Task: estimate the r2SCAN + transition-state theory result for interstitial O in amorphous In-Zn oxide (In:Zn = 5:1) (mean over sites) (remark: a learned potential made the glass; not checked against measurements; it may sooner change its charge at most sites; a lower hop is often missed).
Answer: lg of the lowest-barrier migration-hop rate of the surplus oxide ion in s⁻¹, charge -2, at 100 °C 1.6, lg of the lowest-barrier migration-hop rate of the surplus oxide ion in s⁻¹, charge -2, at 250 °C 4.9 and lg of the lowest-barrier migration-hop rate of the surplus oxide ion in s⁻¹, charge -2, at 400 °C 6.7

Q: What does r2SCAN+rVV10 give for the etch step HBr(g) → Br (on 1 Zr) + H (on 1 O), with the surface's Zr-F and Zr-F formed, and O-Zr and Zr-F parted (HBr splitting its H-Br bond, starting over Zr and O) on ZrO2(-111) (monoclinic), fluorinated, 18.0 F per nm² (periodic slab with a lateral area of 1.33 nm²) (remark: not checked against measurements; a higher saddle may lie on the way; a lower path may exist; the saddle covers only a later part of the step; the saddle covers only part of the step; the surface is metastable, as it has a lower form)?
A: The energy barrier for the reverse reaction is 0.10 eV.

Q: What does DFT-r2SCAN give for cleavage on the (111) plane of AlAs [F-43m] (cut between atomic planes 2.46 Å apart, with Al outermost on one side and As on the other) (remark: may depend on the slab's thickness)?
A: The largest site magnetic moment with the two halves moved rigidly far apart is 0.34 μ_B.

Q: What does LAK on r2SCAN geometries give for an O atom (bonded to 1 In and 2 Zn; 3.44 Å from the defect) at interstitial H (charge -1; as a hydroxyl; nearest metals Ga at 2.3 Å, Zn at 2.3 Å, Zn at 2.6 Å, Zn at 2.7 Å and Zn at 2.8 Å) in amorphous In-Ga-Zn oxide (In:Ga:Zn = 1:3:6) (remark: such values missed their lab check; a learned potential made the glass; metals trap two of the electrons, and in HSE06 such forms are almost never as stable as charge +1)?
A: The C_Q (e²qQ/h) of ¹⁷O is 4.44 MHz.

Q: What does DFT-r2SCAN give for an O atom (bonded to 3 Ga and 1 Zn; 3.09 Å from the defect) at interstitial H (charge -1; as a hydroxyl; nearest metals Ga at 2.4 Å, Ga at 2.6 Å, Ga at 2.8 Å, Ga at 2.9 Å and Ga at 3.1 Å) in gallium zinc oxide (amorphous, 2 Ga per 1 Zn) (remark: such values missed their lab check; a learned potential made the glass; metals trap two of the electrons)?
A: The C_Q (e²qQ/h) of ¹⁷O is 3.79 MHz and the η_Q is 0.30.

Q: What does DFT-r2SCAN give for Co at the Mo/TiN coincidence phase boundary, (110) plane of Mo against the N-terminated (111) plane of TiN (one solute per 0.98 nm² of interface, lattice-matched at 14:13 surface cells with a 0.8° twist, mismatch strain of 0.2% and -2.7% taken up by TiN) (remark: this method missed its lab check; an idealized interface, with no sites tried inside the TiN; the fracture surfaces are metastable)?
A: The Rice-Wang change in work of separation per solute atom, solute on the TiN fracture surface (negative if embrittling) is -1.20 eV and the change in interfacial work of separation ΔW_sep per area, solute on the TiN side after fracture is -0.20 J m⁻².

Task: estimate the DFT-PBEsol result for the band of the C-H stretch of CH bonded to two C and Ru (4 modes per cell) at the reacting site after the step Si-H* + Ru(EtCp)(dmpd) → Si-Ru(EtCp)* + Hdmpd (dmpd = 2,4-dimethylpentadienyl) on Si(100)-(2×1):H with one H bonded to each Si of every dimer (lateral cell size 1.2 nm²) (remark: the product may have lower forms).
Answer: harmonic band position averaged over modes with intensities as weights 3138 cm^-1

Q: What does a collision-limit estimate on ωB97M-V//PBE0-D3(BJ) give for the gas-phase reaction [InMe2(OtBu)]2 → 2 InMe2(OtBu) (remark: not checked against measurements)?
A: The log10 k_∞ (s⁻¹), upper bound, 200 °C is -4.2, the log10 k_∞ (s⁻¹), upper bound, 300 °C is 0.0 and the log10 k_∞ (s⁻¹), upper bound, 400 °C is 3.0.

Q: What does DFT-r2SCAN give for a pair made of interstitial H and a Ta-for-Hf substitution in monoclinic hafnium oxide [P21/c] (charge -1, C1 symmetry, local vibrational mode: the 3rd highest of 3)?
A: The proportion of the vibrational mode's kinetic energy localised on the hydrogen of the defect is 0.86 and the kinetic energy distribution (KED) fraction for one oxygen atom in the vicinity of the defect is 0.10.

Q: What does r2SCAN with HSE06 band edges give for a Mn-for-Ce substitution in cubic ceria (chemical potentials referenced to the elemental phases) (remark: not checked against measurements)?
A: The midgap formation energy is 7.58 eV and the thermodynamically stable charge state at E_F = E_VBM + E_g/2 is -1 e.

Q: What does r2SCAN+rVV10 give for one He atom in amorphous CaMgSi2O6 (at one cell's lowest site, centred 2.6 Å from the nearest atom of the undisturbed glass, closest contact He to O 2.65 Å, at rest) (remark: a learned potential made the glass)?
A: The harmonic wavenumber ν̃ of the highest-frequency guest mode in a rigid glass matrix is 240 cm^-1, the 2nd largest harmonic wavenumber of the guest species with the host immobilized is 140 cm^-1 and the harmonic vibrational frequency of the guest's 3rd highest mode with the glass atoms frozen is 130 cm^-1.

Q: What does PBE0-D3(BJ) on r2SCAN+rVV10 geometries give for the reaction Y-O + H2 → Y-H + H-O of one molecule with one Y-O bond in amorphous Y2O3 (at one 2.28 Å bond picked for a low product, with the attacked Y bonded to 6 O, and the leaving O to 4 Y at angles of 89°, 100° and 134° to the bond) (remark: not checked against measurements; a learned potential made the glass; the search is unsure in glasses with a metal)?
A: The energy of the unreacted molecule adjacent to the bond vs. the isolated molecule and guest-free glass is 0.21 eV.